Calculated properties

* Al2LaO6Y (R32): GGA-PBEsol lowest optical phonon at the zone centre (negative if imaginary) -88.88 cm⁻¹, mean electronic relative permittivity 4.527, long-wavelength refractive index (mean over directions) 2.128, birefringence (extraordinary less ordinary index) -0.036
* orthorhombic perovskite barium titanate, (001) in-plane biaxial strain of +2.4%: GGA-PBEsol energy relative to the unstrained cell 14.44 meV/atom, mean in-plane stress, positive in tension 7.400 GPa